formula  space group  case  method  remark  substitution energy [eV]
TiNbGe4  C2  Hf substituting for Ti, 1 in 5  r²SCAN  doubtful: it includes the strain energy of another functional's geometry  -0.09
ordered Hf<sub>0.5</sub>Ti<sub>0.5</sub>Se<sub>2</sub>  #164  vanadium on the titanium site, site fraction 1/4  MACE-MPA-0 (machine-learned potential)  doubtful: it includes the strain energy of another functional's geometry  1.38
KO<sub>4</sub>Br  #88  sodium on the potassium site (NaK), site fraction 1/4  GGA-PBEsol  -  0.65
rhombohedral Ca<sub>3</sub>SiO<sub>5</sub>  #160  arsenic on the oxygen site (AsO) (site 1 of 9), site fraction 1/15  SevenNet-l3i5 (machine-learned potential)  -  6.86
LaCu<sub>2</sub>Si<sub>2</sub>  #139  arsenic on the silicon site (AsSi), site fraction 1/10  r²SCAN  doubtful: it includes the strain energy of another functional's geometry  -0.54
Ta<sub>2</sub>TiMoC<sub>2</sub>  #156  tungsten on the titanium site (WTi), site fraction 1/4  r²SCAN  -  0.64
Hg2Zn3S2Te3  Cm  Ga substituting for Zn (site 1 of 3), 1 in 9  revTPSS  doubtful: it includes the strain energy of another functional's geometry  0.79
Cs<sub>2</sub>SnBr<sub>2</sub>I<sub>4</sub>  #139  tellurium on the bromine site (TeBr), site fraction 1/8  GGA-PBE  -  2.20
ordered Sc<sub>0.5</sub>Al<sub>0.5</sub>N  #12  silicon on the aluminum site (SiAl), +1% biaxial strain in the (001) plane (cubic {311}), 1 in 8 substituted  PET-MAD-S 1.6 (machine-learned potential)  -  1.76
AlB<sub>2</sub>N<sub>3</sub>  #44  carbon on the nitrogen site (CN) (4-fold site), site fraction 1/15  SevenNet-0 (machine-learned potential)  -  3.54
CdZn<sub>3</sub>S<sub>3</sub>Se  #8  antimony on the selenium site (SbSe), at a (001) biaxial strain of +1.6% (ordered structure's axes), site fraction 1/4  MACE-MPA-0 (machine-learned potential)  -  2.16
MgZnO2  P4/mmm  Bi substituting for Zn, under +3% of biaxial strain in the (001) plane, 1 in 8  GGA-PBE  -  3.86